Computed values

When the (10-10) surface of Zr2Ta3Ir (P63/mmc) (9.5 Å film) is calculated with DFT-HSE06 (remark: doubtful: it includes the strain energy of another functional's geometry), the surface formation energy is 2.59 J m-2.
We ran DFT-r2SCAN on the Sc₅RuAu₄(101) surface (No. 123) (12.9 Å film) and found that its mean NN distance is 2.782 angstrom, its separation of the film's two opposite outermost atomic planes is 12.41 angstrom and its shortest interatomic contact is 2.523 angstrom.
We ran DFT-PBEsol on SrOs₂O₆ (No. 162) (remark: doubtful) and found that its mean Os–neighbor distance (6 nearest neighbors) is 1.953 angstrom.
When Nb2W2S7Se (P3m1) is calculated with GFN1-xTB (tight binding) (remark: doubtful: it relaxed to a cell whose proportions differ from the given one's by over 8%), the D(E) averaged from about 0.4 eV below to about 0.4 eV above EF is 0.558 states/eV per atom.
When Zr₂O (No. 164) is calculated with DFT-r2SCAN, the cell volume per atom is 16.1 Å³ per atom.
When HgAl₂SnO₆ (No. 148) is calculated with DFT-PBEsol, the enthalpy of formation is -2.05 eV atom⁻¹.
We ran DFT-PBEsol on SrLaBiZrO₆ (No. 146) and found that its elastic stiffness constant C11 is 192.4 GPa, its elastic stiffness constant C12 is 112.3 GPa, its elastic stiffness constant C13 is 53.51 GPa, its elastic stiffness constant C33 is 92.76 GPa, its elastic stiffness constant C44 is 36.46 GPa and its highest phonon frequency at q = 0 for the cell used in the calculation is 618.8 cm^-1.
When Ir substituting for Nb in 2H-NbS2 (P63/mmc) (1 in 8) is calculated with r2SCAN+D3(BJ) (remark: doubtful: the cells may differ in a second way, such as a distortion that only some of them made, so their differences needn't come from the stated change), the D(E) averaged from about 0.4 eV below to about 0.4 eV above EF is 0.363 states/eV per atom.
We ran rVV10 on the Hfᵢ⁰ defect in Hf₄SSeTe₆ (No. 6) (24-atom cell, from the pure elements) and found that its defect formation energy is -1.35 eV.
We ran DFT-HSE06 on V substituting for W in W3Ru (Pm-3n) (1 in 24) and found that its substitution energy is -0.81 eV.
We ran DFT-HSE06 on the (100) surface of ZrPd6Au2 (C2/m) (16.8 Å film) (remark: doubtful: it includes the strain energy of another functional's geometry) and found that its surface formation energy is 1.49 J m-2.
When a 2D sheet of Sn₃Te₂S₄ is calculated with DFT-PBEsol, the highest phonon frequency at q = 0 for the cell used in the calculation is 317.6 cm^-1.